{"compound": "LaBi₂Pb", "space_group": "P4/mmm, tetragonal", "method": "r2SCAN+rVV10", "average volume per atom [Å3/atom]": 30.8}
{"compound": "Pb₃ZrRu₂O₉", "space_group": "Cmmm, orthorhombic", "method": "PBEsol", "computed energy gap [eV]": 0.00}